Simulation summary

Task: estimate the PBEsol (partly with r²SCAN force constants) + T-matrix and Boltzmann transport result for erbium incorporated on the silicon sublattice in 4H-SiC (No. 186) (defects of charge -1 on quasi-cubic Si sites of the 4H lattice, mean over crystal directions, ignoring scattering by free carriers) (remark: the same calculation in r2SCAN missed its lab check on dopants that give free carriers; the defect's scattering is probably a little low; from a small supercell, whose images affect the defect strongly).
Answer: κ_lat(300 K) at a defect concentration of 1×10¹⁷ cm⁻³ 421 W m⁻¹ K⁻¹, lattice thermal conductivity κL (300 K, 1e18 defects/cm³) 394 W m⁻¹ K⁻¹, κph (T = 300 K, n_def = 1 × 10¹⁹ cm⁻³) 289 W m⁻¹ K⁻¹ and lattice thermal conductivity κL (300 K, 1e20 defects/cm³) 125 W m⁻¹ K⁻¹

Q: What does rev-vdW-DF2//r²SCAN+rVV10 give for the reaction O-H* + Ru(EtCp)2 → O-Ru(EtCp)* + EtCpH (Ru(EtCp)2 = bis(ethylcyclopentadienyl)ruthenium) at a full inhibitor layer of 3-hexyne (bound by hexyne + H* → C6H11*; 3.0 per nm²) on hydroxylated monoclinic ZrO₂(-111) facet bearing 4.5 bridging OH groups per square nanometer (supercell area of 1.33 nm²) (remark: not checked against measurements; from a constrained structure, not a true saddle)?
A: The ETS − E(separated reactants) is 4.99 eV, the activation energy Ea referenced to the adsorbed state is 5.63 eV and the transition-state energy difference between the inhibited and uninhibited surfaces (inhibited − uninhibited, each at its best site) is 4.10 eV.

Task: estimate the r²SCAN+rVV10 result for a free-standing HfO₂ slab (parent phase: monoclinic P21/c, orientation: (010), cation layers: 6) (zero adsorbate coverage) (remark: this method missed its lab check).
Answer: expansion (+) or contraction (−) of the 1–2 cation layer spacing relative to bulk (numbering starts at the outermost layer, both faces averaged) -8.2 %, expansion (+) or contraction (−) of the 2–3 cation layer spacing relative to bulk (numbering starts at the outermost layer, both faces averaged) 2.0 % and expansion (+) or contraction (−) of the 3–4 cation layer spacing relative to bulk (numbering starts at the outermost layer, both faces averaged) -0.8 %

Task: estimate the ωB97M-V//r²SCAN+rVV10 result for the reaction O-H* + O-SiH(NMe2)2* → (O)2SiH(NMe2)* + HNMe2 (later ligand exchange; following O-H* + SiH(NMe2)3 → O-SiH(NMe2)2* + HNMe2; the grafted Si is bonded to one O of the surface) on amorphous SiO₂ with 4.1 OH groups per square nanometer (surface supercell of 1.45 nm²) (remark: r2SCAN+rVV10 missed its lab check on barriers; one patch of a glass that a learned potential made).
Answer: ΔE‡ 0.55 eV and Eb,rev referenced to the adsorbed products 0.71 eV

Task: estimate the CCSD(T)//PBE0-D3(BJ) result for the gas-phase reaction Ga(acac) → Ga + acac (acac: acetylacetonato) (remark: not checked against measurements).
Answer: bond dissociation enthalpy (BDE) at 298 K 414.1 kJ/mol

Task: estimate the ωB97M-V/SMD//B3LYP-D4 with no outer waters result for [Zr(C₂H₄NO₂)(OH)₄]⁻ in aqueous solution (distorted octahedral, singlet, ligand bound by 1 amine N and 1 carboxyl O; ligand, in any protonation state: glycinate).
Answer: q_IAO(Zr) 1.67 e, intrinsic atomic orbital charge on the glycinate ligand -0.57 e, IAO charge per coordinated OH group (avg.) -0.52 e and IAO partial charge of the most positively charged hydrogen atom 0.390 e

Q: What does r²SCAN+rVV10//rev-vdW-DF2 give for the reaction CH3CH2CH2* → CH3CH2CH* + H* on Co/Si-terminated CoSi(100) (remark: the same calculation in rev-vdW-DF2 missed its lab check; the slab's lower magnetic state isn't used)?
A: The ETS − EIS, with the adsorbed reactant as initial state is 0.63 eV.

Task: estimate the LDA result for Al₀.₈₃Sc₀.₁₇N (wurtzite), In content 12.5% of cation sites (no applied stress, one SQS realization with cell contents Al₃₄Sc₈In₆N₄₈) (remark: the same calculation in r2SCAN+rVV10 missed its lab check).
Answer: kt² 11.6 %

Q: What does r²SCAN ΔSCF give for an O atom (neighbours Zn at 1.92 Å (which has 5 O), Zn at 1.97 Å (4 O), In at 2.02 Å (5 O); 3.97 Å from the defect) at an O vacancy holding one H (charge -1; as H on metal; the missing O was bonded to 1 In, 1 Ga and 1 Zn; nearest metals Zn at 1.5 Å, Ga at 2.0 Å, In at 2.8 Å, In at 3.2 Å and Ga at 3.3 Å) in amorphous InGaZnO4 (cooled at 270 K/ps) (remark: not checked against measurements; a learned potential made the glass; it may ionize in a larger cell; metals trap two of the electrons, and in HSE06 such forms are almost never as stable as charge +1; without the cell's charged background, about 0.2 eV higher per unit of positive charge)?
A: The XPS chemical shift ΔEb of the O 1s level relative to its mean in the defect-free film is -0.68 eV.

Task: estimate the HSE06 on r²SCAN+rVV10 geometries result for a free-standing TiO₂(110) thin film (rutile, P42/mnm, 4 cation layers) (2×1 cell, with 1 × (O replaced by 2 F) on each face per 38 Å² cell) (remark: not checked against measurements; the k-mesh can miss a band edge).
Answer: ionization energy averaged over both surfaces 9.10 eV, electron affinity averaged over both surfaces 5.44 eV and calculated band gap Eg (counting any surface states) 3.66 eV

Task: estimate the harmonic transition-state theory on RPBE//rev-vdW-DF2 result for the elementary step *AlH(N(CH₃)₃) → *AlH + *N(CH₃)₃ on the (111) surface of rhodium.
Answer: log10 of the forward rate constant in s⁻¹ at 200 °C 2.4, log10 of the forward rate constant in s⁻¹ at 300 °C 4.3, log10 of the forward rate constant in s⁻¹ at 400 °C 5.7 and log10(k_rev/s⁻¹) at 300 °C, per site at unit coverages 11.4

Q: What does ωB97M-V/SMD//B3LYP-D4 give for the oxidative attack of aqueous H₂O₂, accompanied by the H₃O⁺ ion, on the Si–Ge bond of the Si(GeH₃)(OH)₂-GeH₃ cluster representing SiGe (stepwise oxidation by 1 molar preassociated etchant with 3 added explicit waters) (remark: this method missed its lab check; ωB97M-V's barriers for Ge and SiGe are far above those from measured etch rates)?
A: The Gibbs free energy of activation ΔG‡ at 25 °C for the greatest climb from the reactants or any previously reached minimum is 79.9 kJ/mol and the base-10 logarithm of the per-bond Eyring rate in s⁻¹ at 25 °C and a pre-associated etchant concentration of 1 mol L⁻¹ is -1.2.

Task: estimate the r²SCAN result for aluminum incorporated on the cadmium sublattice in zinc blende CdS (No. 216).
Answer: minimum Al–S interatomic distance in charge state +1 2.29 Å and Al dopant offset from the lattice site at q = +1 0.01 Å

Task: estimate the r²SCAN+rVV10 result for Al₀.₆₇Sc₀.₃₃N (wurtzite), B content 8.33% of cation sites ((0001) epitaxial film, +3% biaxial strain, alloy modeled by one Al₂₈Sc₁₆B₄N₄₈ SQS).
Answer: effective coordination number of Al 4.0, average bond length of Al 1.924 Å, effective coordination number of Sc 4.3, average bond length of Sc 2.122 Å, effective coordination number of B 2.9 and average bond length of B 1.519 Å

Task: estimate the RPBE result for cubic In₂RhLi (No. 225) (remark: not checked against measurements).
Answer: square of the Drude plasma energy, (ħω_p)² 44.8 eV²

Q: What does HSE06 give for In on Si's site next to interstitial O in diamond cubic Si (Fd-3m) (charge 0, spin 1/2, about Cs symmetry, nucleus: Si with 3 Si at 2.32 to 2.35 Å and 1 In at 2.53 Å, 3.79 Å from the atom with the most spin) (remark: the isotropic part lacks core polarization)?
A: The isotropic hyperfine interaction with the ²⁹Si nucleus is -47.5 MHz and the b(²⁹Si) (A∥ = a + 2b) is -16.7 MHz.

Q: What does HSE06 on r²SCAN+rVV10 geometries give for monoclinic (P21/c) Hf0.75Zr0.25O2 with uncompensated vacancies on 1.56% of the O sites (stress-free, one quasi-random Hf24Zr8O63 cell) (remark: not checked against measurements)?
A: The relative energy with respect to the ferroelectric Pca2_1 phase is -61.1 meV per formula unit.

Q: What does CCSD(T)//ωB97X-D3(BJ) give for the gas-phase dissociative ionization e⁻ + disilazane → NSi2H6 + H⁺ + 2 e⁻ (remark: not checked against measurements)?
A: The thermochemical reaction threshold ΔE(0 K) is 18.31 eV.

Q: What does transition-state theory on RPBE//r²SCAN+rVV10 give for the etch step (*N)2(*NH)SiF + HF(g) + H2O(g) → (*N)2SiF2···*NH2 + H2O(g) (HF adding across the Si-N back bond (to *NH), with H2O as the proton's relay) on β-Si₃N₄(0001) with surface group densities of 6.0 nm⁻² for OH and 6.0 nm⁻² for NH (in-plane cell area of 1.50 nm²) (remark: r2SCAN+rVV10 missed its lab check on barriers; a higher saddle may lie on the way; a lower path may exist; the surface is metastable, as it has a lower form)?
A: The log10 of the rate constant in s⁻¹ for passage from the adsorbed state through the TS at 25 °C is -28.8, the log10 of the rate constant in s⁻¹ for passage from the adsorbed state through the TS at 250 °C is -11.9 and the log10 of the rate constant in s⁻¹ for passage from the adsorbed state through the TS at 600 °C is -3.0.

Q: What does binary-encounter-Bethe (BEB) theory on Hartree-Fock orbitals with an ωB97M-V threshold give for gaseous GaH(NMe2) (name: (dimethylamido)hydridogallium) (remark: not checked against measurements)?
A: The total electron-impact ionization cross section Q_ion(50 eV) is 10.7 Å², the total electron-impact ionization cross section Q_ion(70 eV) is 11.2 Å², the total electron-impact ionization cross section Q_ion(100 eV) is 10.9 Å², the total electron-impact ionization cross section Q_ion(200 eV) is 8.79 Å², the total electron-impact ionization cross section Q_ion(500 eV) is 5.34 Å² and the total electron-impact ionization cross section Q_ion(1000 eV) is 3.32 Å².

Task: estimate the GGA-PBEsol result for rutile TiO2 with 1 Zr for Ti in 8 formula units ((110) film at +2% biaxial strain, space group Cm, the ideal rutile cell's axes a ≤ b) (remark: the same calculation in r2SCAN+rVV10 missed its lab check; functionals disagree on how polar it is; for one orientation of the dopants; the cell is polar, so this may be a frozen ferroelectric's response; r2SCAN+rVV10 missed a lab check of how strain shifts anatase's soft mode; undoped rutile TiO2 comes out much too soft).
Answer: soft-mode frequency along the a axis 56 cm⁻¹, soft phonon frequency for polarization along b 56 cm⁻¹, soft-mode wavenumber along c 56 cm⁻¹, a-axis soft-mode contribution normalized to the a-axis ionic dielectric constant 0.25, proportion of the ionic dielectric response along b arising from the soft phonon 0.25 and Δε_soft/ε_ion along c 0.38

Q: What does RPBE//rev-vdW-DF2 give for dissociation of adsorbed AlHCl₂ into AlCl₂* and H* on Al-terminated RuAl(100) (remark: this method puts whole depositions too far uphill)?
A: The surface reaction energy ΔE, each adsorbate in its own cell is 0.79 eV.

Q: What does ωB97M-V//PBE0-D3(BJ) give for the gas-phase reaction SiH2Me2 + NH3 → SiHMe2(NH2) + H2?
A: The reaction enthalpy ΔHr at T = 298 K is -43.4 kJ/mol, the Gibbs energy change on reaction at 298 K and 1 bar is -37 kJ/mol, the Gibbs energy change on reaction at 500 K and 1 bar is -34 kJ/mol and the Gibbs energy change on reaction at 700 K and 1 bar is -32 kJ/mol.

Q: What does harmonic transition-state theory on r²SCAN+rVV10//rev-vdW-DF2 give for HCHO* → HCO* + H* on Pt(111) (remark: the same calculation in rev-vdW-DF2 missed its lab check on barriers)?
A: The log10 of the forward rate constant in s⁻¹ at 200 °C is 11.8, the log10 of the forward rate constant in s⁻¹ at 300 °C is 12.0, the log10 of the forward rate constant in s⁻¹ at 400 °C is 12.2, the log10(k_rev/s⁻¹) at 300 °C, per site at unit coverages is 3.0 and the log10 of the reaction probability per incident gas molecule at 300 °C is 0.0.